First-principles data

At the r2SCAN level, Y on Zr's site next to interstitial H in HfZrO4 in Pc (polar orthorhombic phase, Hf and Zr in alternate (001) planes, charge -2, C1 symmetry) shows a length of the H–Hf bond at the defect center in a supercell of 96 lattice sites with single-k-point sampling of 2.009 angstrom and a total spin magnetic moment of 0 μB.
At the rev-vdW-DF2 level, the band of the twist of SiH2 bonded to C and Si (mixed with the rock of CH3 bonded to Si; one mode per cell) at the reacting site after the step SiH3CH3(g) → SiH2CH3* + H* (at an adatom and the nearest rest atom (bare Si and bare Si)) on clean Si(111)-2×2 with adatoms (1.5 nm² surface cell) (remark: the product may have lower forms) shows a ν̃_harm of 593 cm-1.
According to HSE06, the Bi_In defect in bixbyite indium oxide (In site with 6 O ligands, mean bond length 2.19 Å, net spin moment 0 μB when the charge is +2 and 1 μB when it is +1, metastable geometry at charge +2) (remark: the host also self-traps holes; such values missed their lab check) has an emission bandwidth at 0 K for hole capture by a center of charge +1 of 0.53 eV.
At the optB88-vdW//rev-vdW-DF2 level, the reaction Ru(CH2CHCH2)2(cod)(g) + 39 O3(g) → Ru(s) + 14 CO2(g) + 39 O2(g) + 11 H2O(g) (cod: 1,5-cyclooctadiene) (remark: this method missed its lab check, putting depositions too far uphill) shows a reaction energy without zero-point or thermal corrections of -134.49 eV, a reaction free energy ΔG(T = 200 °C, pi = 1 bar for each gas) of -150.89 eV, a reaction free energy ΔG(T = 300 °C, pi = 1 bar for each gas) of -154.44 eV and a reaction free energy ΔG(T = 400 °C, pi = 1 bar for each gas) of -157.90 eV.
According to HSE06, interstitial H near the interface of SiO2 on the polar faces of GaN (2.4 Å into the amorphous SiO2 from interface 2, the N face, (000-1), of GaN against SiO2, bonded to 1 O at charge +1, bonded to 1 Ga at charge -1) (remark: one site in one model; its depth differs with its charge; this method missed its lab check; includes rebonding) has a mass-weighted displacement ΔQ between charge states +1 and -1 of 10.9 amu^½ Å.
At the r2SCAN on HSE06 geometries level, the N_O–F_i center in monoclinic hafnium oxide (charge -1, spin 1/2, on the O site with 3 Hf at a mean 2.08 Å, about C1 symmetry, nucleus: O with 4 Hf at 2.12 to 2.29 Å, 2.65 Å from the atom with the most spin) (remark: this charge is never the stable one) shows a ¹⁷O quadrupole coupling constant of -0.84 MHz and a Voronoi spin population of the atom of 0.023 electrons.
According to ωB97X-D3(BJ), the transition state of the gas-phase oxygen transfer Ru(dmbd)(CO)2 + N2O → RuO(dmbd)(CO)2 + N2 (singlet path; dmbd: 2,3-dimethylbutadiene) (remark: spin-contaminated) has a bond-breaking N···O distance of 1.30 angstrom, a Mayer bond order of the breaking N–O bond of 1.12, a Ru···O separation in the nascent bond of 2.09 angstrom and a Mayer's bond order for the nascent ruthenium-oxygen bond of 0.49.
According to r2SCAN+rVV10//rev-vdW-DF2, the Ta(N(CH3)2)5 adsorbate on the Si-terminated TaSi2(10-12) slab (remark: the same calculation in rev-vdW-DF2 missed its lab check on binding energies) has a Gibbs adsorption energy within the harmonic approximation at 200 °C and 10 Pa of 0.43 eV, a Gibbs adsorption energy within the harmonic approximation at 300 °C and 10 Pa of 0.72 eV and a Gibbs adsorption energy within the harmonic approximation at 400 °C and 10 Pa of 1.01 eV.
At the PBEsol level, the fcc Cu(111)/F (6.8 atoms/nm²)/hcp Ru(0001) stack (bottom-to-top order, 13:12 surface-cell match, maximum strain 1.4%, 16° twist between close-packed rows of successive crystals) (remark: the same calculation in r2SCAN missed its lab check; an idealized interface; the parted faces rebuild; a lower structure may exist) shows a lowest work of separation over all cuts of 1.53 J/m^2.
According to r2SCAN+rVV10, polar orthorhombic (Pca21) Hf0.5Zr0.5O2 with Ga on 3.12% of the cation sites and Ta on 3.12% of the cation sites (zero stress, single Hf15Zr15GaTaO64 SQS, single domain, axis 1 ∥ long axis, axis 3 ∥ P (fluorite reference)) (remark: not checked against measurements) has a piezoelectric charge coefficient (d33) of -2.3 pm/V, a piezoelectric charge coefficient (d31) of -3.9 pm/V, a piezoelectric charge coefficient (d32) of -2.4 pm/V, a piezoelectric charge coefficient (d15) of -3.4 pm/V, a piezoelectric charge coefficient (d24) of 7.9 pm/V and a d33,f of a substrate-clamped film along the c axis of -4.14 pm/V.
According to r2SCAN+rVV10, a Cl atom (in Cl3HMoO; bonded to Mo; one of 3 alike) of the adsorbed product of the step O-MoCl4* + H2O → O-MoCl3(OH)* + HCl (earlier: MoCl5 binds at O-H and loses Cl as HCl) on hydroxylated α-Al2O3(0001) termination with 15.3 μ-OH/nm² (surface concentration Γ = 0.73 nm⁻²) (remark: the product may have lower forms) has an internuclear distance of the chlorine-molybdenum bond of 2.30 angstrom and a vertical position with respect to the top non-H surface atom prior to adsorption of 3.0 angstrom.
At the HSE06 level, Ga on N's site in wurtzite GaN in P63mc (charge -1, spin 1/2, about Cs symmetry, nucleus: Ga with 3 N at 1.97 to 1.98 Å and 1 Ga at 2.20 Å, 2.2 Å from the atom with the most spin) (remark: the isotropic part lacks core polarization) shows an isotropic hf interaction constant a of ⁶⁹Ga of -46.7 MHz and an axial hyperfine coupling constant b of ⁶⁹Ga (with A∥ = a + 2b) of 4.22 MHz.
According to RPBE//rev-vdW-DF2, the reaction of Al(N(CH3)2)2* with RuCl4* to form Al(N(CH3)2)2Cl* and RuCl3* on Al-terminated RuAl(100) (remark: this method puts whole depositions too far uphill; a bond is so stretched that an adsorbate may be little more than its pieces) has a reaction energy relative to isolated adsorbed species, without coadsorbate interactions of -0.79 eV.
According to rev-vdW-DF2//r2SCAN+rVV10, triethylaluminium adsorbed on methylated a-SiO2 (SiOCH model) with 2.8 Si-CH3 and 1.4 OH per nm² (surface cell area 1.45 nm²) (remark: not checked against measurements; one patch of a glass that a learned potential made; the slab may have a lower form) has a non-dissociative adsorption energy (negative if bound) of -0.96 eV.
According to rev-vdW-DF2, Mo(HF)NF adsorbed on Mo/N-terminated β-Mo2N(001) (remark: this method missed its lab check; some starts fell apart, so it may be short-lived) has an E_form using solid Mo and HF, NH3 and H2 gases as references of -1.02 eV.
At the B3LYP-D4/C-PCM level, the second intermediate in the aqueous cleavage of the In-Sb bond of In(OH)2(H2O)-SbH2 (a cluster model of InSb) by HCl (3 further explicit waters, etchant at 1 mol/L, its parts already together, a path on which the metal first binds the new group; at this point: with the bond whole and a new group other than water on the metal) shows an indium–antimony separation along the bond to the leaving group of 3.067 angstrom, an In-Cl bond length (entering group) of 2.440 angstrom and a bond angle between the newly attached and departing groups of 93 deg.